formula; space group; system; theory; result
Fe2RuTe6; P-31m; temperature: 300; r2SCAN; "LTC in the direction of easiest heat flow at room temperature from the phonon Boltzmann equation at the r2SCAN level 11.86 W m⁻¹ K⁻¹; mean κ_lat at room temperature with no phonon–isotope scattering (r2SCAN phonon BTE) 11.43 W m⁻¹ K⁻¹; 4-phonon to total scattering rate ratio for heat-carrying modes (phonon BTE, r2SCAN, 300 K) 4.7 %; phonon mean free path at 50% cumulative lattice thermal conductivity at room temperature (BTE, r2SCAN) 73.0 nm; κ_lat along the a axis at room temperature from the phonon Boltzmann equation in r2SCAN 10.04 W m⁻¹ K⁻¹; lattice thermal cond. κ_latt ∥ b (T = 300 K, r2SCAN, Boltzmann eq.) 10.04 W m⁻¹ K⁻¹"
MgHgSn2As4; #82; -; r2SCAN+rVV10; LTC in the direction of easiest heat flow at room temperature from the phonon Boltzmann equation at the r2SCAN level 2.57 W m⁻¹ K⁻¹
Ba4PdP2; #122; temperature: 300; r2SCAN+rVV10; "LTC in the direction of easiest heat flow at room temperature from the phonon Boltzmann equation at the r2SCAN level 1.40 W m⁻¹ K⁻¹; mean κ_lat at room temperature with no phonon–isotope scattering (r2SCAN phonon BTE) 1.27 W m⁻¹ K⁻¹; 4-phonon to total scattering rate ratio for heat-carrying modes (phonon BTE, r2SCAN, 300 K) 9.1 %; phonon mean free path at 50% cumulative lattice thermal conductivity at room temperature (BTE, r2SCAN) 24.2 nm; κ_lat along the a axis at room temperature from the phonon Boltzmann equation in r2SCAN 1.20 W m⁻¹ K⁻¹; lattice thermal cond. κ_latt ∥ b (T = 300 K, r2SCAN, Boltzmann eq.) 1.20 W m⁻¹ K⁻¹"
Sr2CaP2; #36; -; r2SCAN+rVV10; LTC in the direction of easiest heat flow at room temperature from the phonon Boltzmann equation at the r2SCAN level 2.36 W m⁻¹ K⁻¹
MgAlSiP3; Cm; temperature: 300; r2SCAN; "LTC in the direction of easiest heat flow at room temperature from the phonon Boltzmann equation at the r2SCAN level 42.78 W m⁻¹ K⁻¹; mean κ_lat at room temperature with no phonon–isotope scattering (r2SCAN phonon BTE) 36.52 W m⁻¹ K⁻¹; 4-phonon to total scattering rate ratio for heat-carrying modes (phonon BTE, r2SCAN, 300 K) 6.9 %; phonon mean free path at 50% cumulative lattice thermal conductivity at room temperature (BTE, r2SCAN) 154.8 nm; κ_lat along the a axis at room temperature from the phonon Boltzmann equation in r2SCAN 33.49 W m⁻¹ K⁻¹; lattice thermal cond. κ_latt ∥ b (T = 300 K, r2SCAN, Boltzmann eq.) 42.78 W m⁻¹ K⁻¹"
CdZnSbAs; #29; -; r2SCAN; LTC in the direction of easiest heat flow at room temperature from the phonon Boltzmann equation at the r2SCAN level 1.25 W m⁻¹ K⁻¹
RaTe3; #113; temperature: 300; r2SCAN+rVV10; "LTC in the direction of easiest heat flow at room temperature from the phonon Boltzmann equation at the r2SCAN level 0.89 W m⁻¹ K⁻¹; mean κ_lat at room temperature with no phonon–isotope scattering (r2SCAN phonon BTE) 0.82 W m⁻¹ K⁻¹; 4-phonon to total scattering rate ratio for heat-carrying modes (phonon BTE, r2SCAN, 300 K) 7.5 %; phonon mean free path at 50% cumulative lattice thermal conductivity at room temperature (BTE, r2SCAN) 12.7 nm; κ_lat along the a axis at room temperature from the phonon Boltzmann equation in r2SCAN 0.78 W m⁻¹ K⁻¹; lattice thermal cond. κ_latt ∥ b (T = 300 K, r2SCAN, Boltzmann eq.) 0.78 W m⁻¹ K⁻¹"
Zn3BeS4; #115; temperature: 300; r2SCAN; "LTC in the direction of easiest heat flow at room temperature from the phonon Boltzmann equation at the r2SCAN level 21.67 W m⁻¹ K⁻¹; mean κ_lat at room temperature with no phonon–isotope scattering (r2SCAN phonon BTE) 21.31 W m⁻¹ K⁻¹; 4-phonon to total scattering rate ratio for heat-carrying modes (phonon BTE, r2SCAN, 300 K) 9.0 %; phonon mean free path at 50% cumulative lattice thermal conductivity at room temperature (BTE, r2SCAN) 234.6 nm; κ_lat along the a axis at room temperature from the phonon Boltzmann equation in r2SCAN 21.67 W m⁻¹ K⁻¹; lattice thermal cond. κ_latt ∥ b (T = 300 K, r2SCAN, Boltzmann eq.) 21.67 W m⁻¹ K⁻¹"
PON; Cc; temperature: 300; r2SCAN; "LTC in the direction of easiest heat flow at room temperature from the phonon Boltzmann equation at the r2SCAN level 54.86 W m⁻¹ K⁻¹; mean κ_lat at room temperature with no phonon–isotope scattering (r2SCAN phonon BTE) 52.17 W m⁻¹ K⁻¹; 4-phonon to total scattering rate ratio for heat-carrying modes (phonon BTE, r2SCAN, 300 K) 9.0 %; phonon mean free path at 50% cumulative lattice thermal conductivity at room temperature (BTE, r2SCAN) 49.9 nm; κ_lat along the a axis at room temperature from the phonon Boltzmann equation in r2SCAN 52.70 W m⁻¹ K⁻¹; lattice thermal cond. κ_latt ∥ b (T = 300 K, r2SCAN, Boltzmann eq.) 52.88 W m⁻¹ K⁻¹"
HgCd2ZnSb4; #4; temperature: 300; r2SCAN; "LTC in the direction of easiest heat flow at room temperature from the phonon Boltzmann equation at the r2SCAN level 0.54 W m⁻¹ K⁻¹; mean κ_lat at room temperature with no phonon–isotope scattering (r2SCAN phonon BTE) 0.48 W m⁻¹ K⁻¹; 4-phonon to total scattering rate ratio for heat-carrying modes (phonon BTE, r2SCAN, 300 K) 23.2 %; phonon mean free path at 50% cumulative lattice thermal conductivity at room temperature (BTE, r2SCAN) 43.8 nm; κ_lat along the a axis at room temperature from the phonon Boltzmann equation in r2SCAN 0.54 W m⁻¹ K⁻¹; lattice thermal cond. κ_latt ∥ b (T = 300 K, r2SCAN, Boltzmann eq.) 0.43 W m⁻¹ K⁻¹"
Al2CTe; #122; temperature: 300; r2SCAN; "LTC in the direction of easiest heat flow at room temperature from the phonon Boltzmann equation at the r2SCAN level 22.69 W m⁻¹ K⁻¹; mean κ_lat at room temperature with no phonon–isotope scattering (r2SCAN phonon BTE) 21.86 W m⁻¹ K⁻¹; 4-phonon to total scattering rate ratio for heat-carrying modes (phonon BTE, r2SCAN, 300 K) 3.3 %; phonon mean free path at 50% cumulative lattice thermal conductivity at room temperature (BTE, r2SCAN) 188.0 nm; κ_lat along the a axis at room temperature from the phonon Boltzmann equation in r2SCAN 19.52 W m⁻¹ K⁻¹; lattice thermal cond. κ_latt ∥ b (T = 300 K, r2SCAN, Boltzmann eq.) 19.52 W m⁻¹ K⁻¹"
Si3BAs5; #12; temperature: 300; r2SCAN; "LTC in the direction of easiest heat flow at room temperature from the phonon Boltzmann equation at the r2SCAN level 42.81 W m⁻¹ K⁻¹; mean κ_lat at room temperature with no phonon–isotope scattering (r2SCAN phonon BTE) 19.76 W m⁻¹ K⁻¹; 4-phonon to total scattering rate ratio for heat-carrying modes (phonon BTE, r2SCAN, 300 K) 8.0 %; phonon mean free path at 50% cumulative lattice thermal conductivity at room temperature (BTE, r2SCAN) 107.6 nm; κ_lat along the a axis at room temperature from the phonon Boltzmann equation in r2SCAN 6.04 W m⁻¹ K⁻¹; lattice thermal cond. κ_latt ∥ b (T = 300 K, r2SCAN, Boltzmann eq.) 42.81 W m⁻¹ K⁻¹"
chalcopyrite ZnSnP2; I-42d; -; r2SCAN; LTC in the direction of easiest heat flow at room temperature from the phonon Boltzmann equation at the r2SCAN level 38.85 W m⁻¹ K⁻¹
ZnIn2SnP4; #31; temperature: 300; r2SCAN+rVV10; "LTC in the direction of easiest heat flow at room temperature from the phonon Boltzmann equation at the r2SCAN level 38.94 W m⁻¹ K⁻¹; mean κ_lat at room temperature with no phonon–isotope scattering (r2SCAN phonon BTE) 38.99 W m⁻¹ K⁻¹; 4-phonon to total scattering rate ratio for heat-carrying modes (phonon BTE, r2SCAN, 300 K) 21.6 %; phonon mean free path at 50% cumulative lattice thermal conductivity at room temperature (BTE, r2SCAN) 517.6 nm; κ_lat along the a axis at room temperature from the phonon Boltzmann equation in r2SCAN 37.64 W m⁻¹ K⁻¹; lattice thermal cond. κ_latt ∥ b (T = 300 K, r2SCAN, Boltzmann eq.) 38.94 W m⁻¹ K⁻¹"
RbAgIn2Te4; #15; temperature: 300; r2SCAN; "LTC in the direction of easiest heat flow at room temperature from the phonon Boltzmann equation at the r2SCAN level 0.42 W m⁻¹ K⁻¹; mean κ_lat at room temperature with no phonon–isotope scattering (r2SCAN phonon BTE) 0.34 W m⁻¹ K⁻¹; 4-phonon to total scattering rate ratio for heat-carrying modes (phonon BTE, r2SCAN, 300 K) 16.6 %; phonon mean free path at 50% cumulative lattice thermal conductivity at room temperature (BTE, r2SCAN) 19.1 nm; κ_lat along the a axis at room temperature from the phonon Boltzmann equation in r2SCAN 0.42 W m⁻¹ K⁻¹; lattice thermal cond. κ_latt ∥ b (T = 300 K, r2SCAN, Boltzmann eq.) 0.37 W m⁻¹ K⁻¹"
AlSi8S; #164; temperature: 300; r2SCAN+rVV10; "LTC in the direction of easiest heat flow at room temperature from the phonon Boltzmann equation at the r2SCAN level 55.18 W m⁻¹ K⁻¹; mean κ_lat at room temperature with no phonon–isotope scattering (r2SCAN phonon BTE) 40.09 W m⁻¹ K⁻¹; 4-phonon to total scattering rate ratio for heat-carrying modes (phonon BTE, r2SCAN, 300 K) 6.4 %; phonon mean free path at 50% cumulative lattice thermal conductivity at room temperature (BTE, r2SCAN) 95.0 nm; κ_lat along the a axis at room temperature from the phonon Boltzmann equation in r2SCAN 55.18 W m⁻¹ K⁻¹; lattice thermal cond. κ_latt ∥ b (T = 300 K, r2SCAN, Boltzmann eq.) 55.18 W m⁻¹ K⁻¹"